Simulation summary

1. LaIrIn2 (Cmcm): r2SCAN Drude plasma energy ħΩ_p 3.80 eV, root mean square (RMS) electron velocity on the Fermi surface 5.38 ×10⁵ m/s, bulk resistivity × electron mean free path 18.9 ×10⁻¹⁶ Ω m², plasma frequency along the direction where it is lowest 3.47 eV, largest principal plasma frequency 4.15 eV, ρλ along the most favorable axis 16.1 ×10⁻¹⁶ Ω m²
2. Sb11S18 (P1): r²SCAN+rVV10 Drude plasma energy ħΩ_p 0.96 eV, root mean square (RMS) electron velocity on the Fermi surface 2.18 ×10⁵ m/s, bulk resistivity × electron mean free path 125 ×10⁻¹⁶ Ω m², plasma frequency along the direction where it is lowest 0.27 eV, largest principal plasma frequency 1.34 eV, ρλ along the most favorable axis 66.8 ×10⁻¹⁶ Ω m²